Simulation summary

At the DFT (r2SCAN) level, SnGeI4 in P2_1/m, No. 11 shows a hole mass in the heaviest direction of 1.21 mₑ, a holes' distance to the next band at their edge of 0.12 eV, an electrons' least distance to the next band, among the states near their edge of 0.00 eV, a holes' least distance to the next band, among the states near their edge of 0.02 eV, a distance from the electrons' edge to the other spin's of 0.00 eV and a distance from the holes' edge to the other spin's of 0.00 eV.
At the r2SCAN+rVV10 level, InBr in Cmcm, No. 63 shows a hole mass in the heaviest direction of 1.01 mₑ, a holes' distance to the next band at their edge of 1.68 eV, an electrons' least distance to the next band, among the states near their edge of 1.27 eV, a holes' least distance to the next band, among the states near their edge of 1.46 eV and a mean mass of the heavier carrier of 0.30 mₑ.
At the r2SCAN+rVV10 level, ScAl3C3 in P6_3/mmc, No. 194 shows a hole mass in the heaviest direction of 1.11 mₑ, a holes' distance to the next band at their edge of 0.38 eV, an electrons' least distance to the next band, among the states near their edge of 0.10 eV, a holes' least distance to the next band, among the states near their edge of 0.29 eV and a limited density-of-states mass of the electrons of 1.11 mₑ.
According to r2SCAN+rVV10, Ag2ZnGeSe4 in I-4 has a hole mass in the heaviest direction of 0.79 mₑ, a holes' distance to the next band at their edge of 0.24 eV, an electrons' least distance to the next band, among the states near their edge of 1.74 eV, a holes' least distance to the next band, among the states near their edge of 0.16 eV and a mean mass of the heavier carrier of 0.55 mₑ.
According to DFT (r2SCAN), SrO2 in I4/mmm, No. 139 has a hole mass in the heaviest direction of 5.142 mₑ and a holes' distance to the next band at their edge of 0.00 eV.
At the DFT (r2SCAN) level, NaMn2SbS in P4mm, No. 99 (remark: or more) shows a hole mass in the heaviest direction of 50 mₑ.
According to r2SCAN+rVV10, Li3GeSb3Te7 in R3, No. 146 has a hole mass in the heaviest direction of 0.48 mₑ, a holes' distance to the next band at their edge of 0.74 eV, an electrons' least distance to the next band, among the states near their edge of 0.11 eV, a holes' least distance to the next band, among the states near their edge of 0.23 eV and a complexity factor of the electrons of 24.3.
At the a calculation of effective masses (r2SCAN on HSE06's structure, without spin-orbit coupling) level, Mg2SnO4 in Cmmm, No. 65 (remark: or more) shows a hole mass in the heaviest direction of 50 mₑ.